DFT results

formula  symmetry  method  result
MnHfTiO6  P42nm, tetragonal  r2SCAN+U  hole mass (in the ab plane) 1.9 m_e; hole mass (along c) 2.2 m_e
BaCaBiI  R-3m  r2SCAN+rVV10  hole mass (in the ab plane) 6.0 m_e; hole mass (along c) 4.5 m_e
Ni2Ge(BO3)2  R-3, rhombohedral  r2SCAN+U+rVV10  hole mass (in the ab plane) 3.6 m_e; hole mass (along c) 6.9 m_e
Li2CrV(PO4)2(OH)2  P-1, triclinic  r2SCAN+U  hole mass (at 17° from a) 5.2 m_e; hole mass (at 5° from [101]) 9.6 m_e; hole mass (normal to the ac plane) 48 m_e
Rb5K3H8  R-3m, rhombohedral  r2SCAN+rVV10  hole mass (in the ab plane) 1.5 m_e; hole mass (along c) 1.6 m_e
KCaBiF6  P-6, hexagonal  r²SCAN  hole mass (in the ab plane) 5.5 m_e; hole mass (along c) 7.9 m_e
CuFeI2Cl2  P1, triclinic  r2SCAN+U+rVV10  hole mass (at 20° from [101]) 2.7 m_e; hole mass (at 25° from the normal to the ac plane) 5.0 m_e; hole mass (at 14° from [11−1]) 8.8 m_e
C4H10N2O10Zn  C2/c, monoclinic  r2SCAN+rVV10  hole mass (at 16° from [10−1]) 6.9 m_e; hole mass (at 2° from [101]) 9.7 m_e; hole mass (along b) 12 m_e
ZnNiTcO4  P1, triclinic  r2SCAN+U  hole mass (at 4° from the normal to the ab plane) 4.2 m_e; hole mass (at 21° from b) 11 m_e; hole mass (at 22° from a) 26 m_e
Cs6AuH2Br3  C2/m, monoclinic  r2SCAN+rVV10  hole mass (along b) 9.7 m_e; hole mass (along c) 34 m_e
BiCrPaO5  C2/c, monoclinic  r2SCAN+U  hole mass (along b) 5.5 m_e; hole mass (at 13° from a) 8.6 m_e; hole mass (at 13° from the normal to the ab plane) 13 m_e
CsIrS2  R-3m  r²SCAN  hole mass (in the ab plane) 0.73 m_e; hole mass (along c) 3.2 m_e
CaLaCuSe3  Cmcm, orthorhombic  r2SCAN+rVV10  hole mass (along a) 1.6 m_e; hole mass (along b) 1.6 m_e; hole mass (along c) 1.6 m_e
AgGaI2Br2  P1, triclinic  r2SCAN+rVV10  hole mass (at 20° from c) 1.4 m_e; hole mass (at 12° from [1−10]) 2.3 m_e; hole mass (at 19° from [110]) 2.9 m_e
LaAg5Cl8  I-4  r²SCAN  hole mass (in the ab plane) 1.5 m_e; hole mass (along c) 19 m_e
Ba6Bi2SbP  P21/c, monoclinic  r2SCAN+rVV10  hole mass (along b) 2.5 m_e; hole mass (at 14° from the normal to the ab plane) 2.7 m_e; hole mass (at 14° from a) 3.6 m_e